low-density non-crystalline InGaZnO4 (mass density 4.75 g/cm³), O atom (bonded to 1 Ga and 2 Zn; 3.00 Å from the defect) at interstitial H (charge -1; as H on metal; nearest metals Ga at 1.6 Å, In at 2.3 Å, Zn at 2.7 Å, Ga at 3.0 Å and Ga at 3.0 Å); r²SCAN (remark: such values missed their lab check; a learned potential made the glass; usually not the lowest form at this charge; includes a lasting rearrangement of the glass); nuclear quadrupole coupling constant C_Q of ¹⁷O: 4.71 MHz; quadrupolar asymmetry: 0.23